Q: What does DD-RSH-CAM give for Br on N's site in ScAl7N8 (space group Cm) (an ordered alloy, on the 2a site with 4 Al neighbours at a mean 1.94 Å)?
A: The distance from the Br atom to its nearest neighbour, Al (charge +2) is 2.41 Å, the displacement of the Br atom from the lattice site (charge +2) is 0.11 Å, the distance from the Br atom to its nearest neighbour, Al (charge 0) is 2.32 Å, the displacement of the Br atom from the lattice site (charge 0) is 0.66 Å, the distance from the Br atom to its nearest neighbour, Al (charge -1) is 2.28 Å and the displacement of the Br atom from the lattice site (charge -1) is 0.73 Å.

Task: estimate the PBEsol on r2SCAN geometries result for an additional lanthanum atom in the amorphous Si3N4 matrix (+1 charge state, average over supercells) (remark: not checked against measurements; a learned potential made the glass; the guest binds to a flaw of the glass in some cells; a lower path may be missing).
Answer: barrier to migrate 10 Å from its lowest site 5.84 eV

Task: estimate the RPBE//rev-vdW-DF2 result for CHCO* → CH* + CO* on Rh(100) (remark: not checked against measurements).
Answer: reaction energy (each species adsorbed separately) -1.23 eV

Task: estimate the DD-RSH-CAM result for Mn on Si's site in ZrSiO4 (space group I41/amd) (remark: less sure for a partly filled d or f shell; the carriers may be the host's own; a charge may not be stable; this method missed its lab check).
Answer: transition level above valence band (+3/+1) 0.71 eV and transition level below conduction band (+3/+1) 7.28 eV

Task: estimate the r2SCAN+rVV10 result for Mg and Si co-doped wurtzite GaN (8.33% and 8.33% of cation sites, respectively) (film orientation (0001), +2% biaxial strain, Ga40Mg4Si4N48 simulation cell, one quasi-random structure).
Answer: mean Born effective charge of Ga (perpendicular to c) 2.67 e, mean Born effective charge of Ga (along c) 2.78 e, mean Born effective charge of Mg (perpendicular to c) 1.85 e, mean Born effective charge of Mg (along c) 2.01 e, mean Born effective charge of Si (perpendicular to c) 3.18 e and mean Born effective charge of Si (along c) 3.17 e

Q: What does r2SCAN+rVV10 give for a polar o-phase (Pca21) Hf0.5Zr0.5O2 (100) film with 4 layers of metal ions and vacuum on both sides (c as the polar axis, Hf layers alternating with Zr layers, each surface carrying 2 adsorbed H2O per 26 Å²) (remark: not checked against measurements)?
A: The mean bond length of O bound to 2 cations (at the polarization's positive face) is 2.01 Å and the mean Bader charge of O bound to 2 cations (at the polarization's positive face) is -1.27 e.

Q: What does optB86b-vdW on r2SCAN geometries give for Ag migration by the vacancy mechanism in RhAl (space group Pm-3m) (on Rh's site, paired with a vacancy of Rh) (remark: the same calculation in r2SCAN missed its lab check; an upper bound)?
A: The activation energy of diffusion at a fixed vacancy concentration is 3.11 eV.

Task: estimate the ωB97M-V//ωB97X-D3(BJ) result for gaseous Pt(NH2NH)F5 (remark: a species has a lower, rearranged form).
Answer: ground-state spin multiplicity 3

Q: What does ωB97M-V/SMD//B3LYP-D4 give for the acidic hydrolysis of Si(SiH3)3–Br (a cluster model for Si after halogen-based etching) at its Si–Br bond by H3O⁺ in water (no extra explicit H2O, [etchant] = 1 M, direct route, no adduct) (remark: this method missed its lab check; with so few waters the separated reactants lie too high, so the etchant seems too reactive)?
A: The Gibbs energy of the reactant complex relative to the separated reactants (25 °C) is 29.2 kJ/mol, the Gibbs energy of the transition state relative to the separated reactants (Si-O forms, Si-Br breaks and H transfer, 25 °C) is 198.7 kJ/mol and the Gibbs energy of the product complex relative to the separated reactants (25 °C) is 71.4 kJ/mol.

Task: estimate the PBEsol on r2SCAN geometries result for vacancy-mediated migration of Li in AlIr (space group No. 221) (substituting for Al, as a complex with a vacant Al site) (remark: the same calculation in r2SCAN missed its lab check; may not be converged with the cell's size; an upper bound).
Answer: activation energy of diffusion at a fixed vacancy concentration 2.87 eV

Task: estimate the transition-state theory with Eckart tunneling on PW6B95-D3(BJ)//ωB97X-D3(BJ) result for SiH3I + BH3 → SiH4 + BH2I (gas-phase ligand exchange) (remark: not checked against measurements).
Answer: log10 of the rate constant in cm³ molecule⁻¹ s⁻¹ (100 °C, high-pressure limit) -17.4, log10 of the rate constant in cm³ molecule⁻¹ s⁻¹ (200 °C, high-pressure limit) -16.4, log10 of the rate constant in cm³ molecule⁻¹ s⁻¹ (300 °C, high-pressure limit) -15.8 and log10 of the rate constant in cm³ molecule⁻¹ s⁻¹ (400 °C, high-pressure limit) -15.3

Q: What does HISS give for Al-site Ga near the a-Al2O3/a-InGaZnO4 interface (distance to interface 2 = 2.0 Å, in a-Al2O3, O coordination number 4) (remark: one site in one model; shallow levels aren't counted)?
A: The stable charge across the gap of amorphous InGaZnO4 is 0.00 e.